rhombohedral Mn2Fe5 (space group No. 166), under uniaxial strain of +1.5% in the [0001] direction by MACE-MPA-0 (machine-learned potential) → cell volume per atom 11 Å³ per atom
hexagonal Sm3FeAlS7 (space group No. 173) by DFT-PBE → cell volume per atom 21 Å³ per atom
monoclinic CoZnSe2 (space group No. 8) by DFT-PBEsol → cell volume per atom 21 Å³ per atom
tetragonal ordered Sn0.5Ge0.5O2 (space group No. 113) by DFT-PBEsol → cell volume per atom 11 Å³ per atom